Calculated properties

Within r2SCAN molecular dynamics, the recoil ejection of CuCl from the surface of initially bare Cu(111), then modified (added Cl: 6.1 per nm²) (kick along the outward normal to the group CuCl as a whole with ligands that it shared with its neighbours, which has 9 Cu-Cu and 2 Cl-Cu bonds to the surface and whose Cu lies 1.86 Å below the highest atom, 0.66 nm² cell at 0 K, one trajectory after a recoil of 6.766 eV) is found to have a magnetic moment enclosed by the atom-centred spheres of the CuCl at a simulation time of 15.18 fs of 0.00 μ_B, a magnetic moment enclosed by the atom-centred spheres of the CuCl at a simulation time of 30.37 fs of 0.00 μ_B, a magnetic moment enclosed by the atom-centred spheres of the CuCl at a simulation time of 45.85 fs of 0.00 μ_B, a magnetic moment enclosed by the atom-centred spheres of the CuCl at a simulation time of 62.72 fs of 0.00 μ_B, a magnetic moment enclosed by the atom-centred spheres of the CuCl at a simulation time of 81.31 fs of 0.00 μ_B and a magnetic moment enclosed by the atom-centred spheres of the CuCl at a simulation time of 103.49 fs of 0.00 μ_B.